First-principles data

[DFT (r2SCAN)] cubic ScF3: theoretical band gap = 6.97 eV